Calculated properties

The (110) surface of SiGeC2 (space group P4/mmm, No. 123) (8.5 Å thick) was studied in PBE, where its mean NN distance equals 2.062 Å, its film thickness (nucleus to nucleus) equals 6.608 Å and its minimum distance between any two atoms equals 1.986 Å.
The (111) surface of K2WCl6 (space group Fm-3m) (17.3 Å film) was studied in PBE, where its mean NN distance equals 2.617 Å, its film thickness (nucleus to nucleus) equals 14.40 Å and its minimum distance between any two atoms equals 2.376 Å.
Within PBEsol, the (001) surface of TiO2 (space group Pnma, No. 62) (4.5 Å thick) is found to have a mean NN distance of 1.849 Å, a film thickness (nucleus to nucleus) of 3.219 Å and a minimum distance between any two atoms of 1.801 Å.
Within PBE, the (010) surface of PbSiGe2 (space group Pmn21, No. 31) (8.5 Å thick) is found to have a mean NN distance of 2.487 Å, a film thickness (nucleus to nucleus) of 6.806 Å and a minimum distance between any two atoms of 2.361 Å.
Within PBEsol, the (010) surface of Zr6CN5 (space group Cmmm, No. 65) (20.6 Å thick) is found to have a mean NN distance of 2.247 Å, a film thickness (nucleus to nucleus) of 18.37 Å and a minimum distance between any two atoms of 2.126 Å.
A free-standing 2D crystal of monoclinic InSe (space group C2/m, No. 12) (1-layer-thick film) was studied in r2SCAN+D3(BJ), where its mean NN distance equals 2.651 Å, its thickness d from the bottommost to the topmost atom equals 3.377 Å, its cell parameter a equals 4.037 Å and its unit-cell edge length b equals 11.08 Å.
The (010) surface of LuTaO4 (space group Pc, No. 7) (10.2 Å thick) was studied in PBE, where its mean NN distance equals 1.946 Å and its minimum distance between any two atoms equals 1.849 Å.
Within PBEsol, the (001) surface of Pt2Mo-type VNi2 (space group Immm) (7.5 Å film) is found to have a mean NN distance of 2.458 Å, a film thickness (nucleus to nucleus) of 6.154 Å and a minimum distance between any two atoms of 2.447 Å.
The (110) surface of CuBS2 (space group I-42d) (3.6 Å film) was studied in PBE, where its mean NN distance equals 1.928 Å, its film thickness (nucleus to nucleus) equals 2.850 Å and its minimum distance between any two atoms equals 1.817 Å.
Within PBE, the (11-20) surface of NiPd (space group R-3m, No. 166) (5.4 Å thick) is found to have a mean NN distance of 2.496 Å, a film thickness (nucleus to nucleus) of 4.137 Å and a minimum distance between any two atoms of 2.442 Å.
A free-standing 2D crystal of SnPtS2Se2 (space group P2/m, No. 10) (1-layer-thick film) was studied in rev-vdW-DF2, where its mean NN distance equals 2.487 Å, its thickness d from the bottommost to the topmost atom equals 3.147 Å, its cell parameter a equals 3.689 Å and its unit-cell edge length b equals 6.369 Å.
The (110) surface of MoB4 (space group Immm, No. 71) (10.2 Å thick) was studied in PBE, where its mean NN distance equals 1.833 Å, its film thickness (nucleus to nucleus) equals 8.223 Å and its minimum distance between any two atoms equals 1.677 Å.